First-principles data

| Crystal | Case | Method | Theoretical E$_g$ (direct) [eV] |
|---|---|---|---|
| SrAlSiH | (11-20) thin film, about 8 Å thick | HISS | 1.376 |